CaAuGa (No. 62), (210) slab by DFT (r2SCAN) → surface energy 0.92 J/m2
Ca2MnSnO6 (P21/c), (001) surface by r²SCAN+U → surface energy 1.41 J/m2
MgB (No. 166), (0001) slab by r²SCAN+rVV10 → surface energy 1.06 J/m2
Y3U2Ru4 (No. 12), (310) slab by DFT (r2SCAN) → surface energy 1.19 J/m2
Fe12As5 (No. 155), (11-23) slab by r²SCAN+rVV10 → surface energy 1.32 J/m2
Hf4O (Cmce), (111) surface by DFT (r2SCAN) → surface energy 2.23 J/m2
(NO2)TaF6 (No. 65), (011) slab by r²SCAN+rVV10 → surface energy 0.26 J/m2
HgIn4As4Se (R3m), (0001) surface by r²SCAN+rVV10 → surface energy 0.66 J/m2
Ta2Ni3Si (P63/mmc), (11-22) surface by DFT (r2SCAN) → surface energy 2.70 J/m2
ZrSnSe4 (No. 10), (001) slab by DFT (r2SCAN) → surface energy 0.04 J/m2
LuPdGa2 (No. 63), (112) slab by r²SCAN+rVV10 → surface energy 1.62 J/m2
Cu2HgSiSe3S (Cm), (010) surface by DFT (r2SCAN) → surface energy 0.46 J/m2
Mg2IrSn (No. 216), (311) slab by DFT (r2SCAN) → surface energy 0.44 J/m2
Nb3P (No. 223), (221) slab by DFT (r2SCAN) → surface energy 2.01 J/m2
TmCoGe2 (No. 63), (111) slab, non-spin-polarized by DFT (r2SCAN) → surface energy 1.25 J/m2
Al2Ge4O10(O2) (No. 2), (001) slab by r²SCAN+rVV10 → surface energy 0.17 J/m2